Simulation summary

CdB2SiO6 (space group R-3, No. 148) was studied in MACE-MPA-0 (machine-learned potential), where its elastic constant C44 equals 46.03 GPa, its Poisson's ratio (Hill average) equals 0.288, its longitudinal speed of sound in a polycrystal equals 7.655 km/s, its transverse speed of sound in a polycrystal equals 4.176 km/s and its elastic Debye temperature equals 656.0 K. ordered In0.5Ga0.5AlO3 (space group R-3, No. 148) was studied in PET-OMAD-S (machine-learned potential), where its elastic constant C44 equals 57.71 GPa, its Poisson's ratio (Hill average) equals 0.276, its longitudinal speed of sound in a polycrystal equals 7.397 km/s, its transverse speed of sound in a polycrystal equals 4.112 km/s and its elastic Debye temperature equals 620.6 K.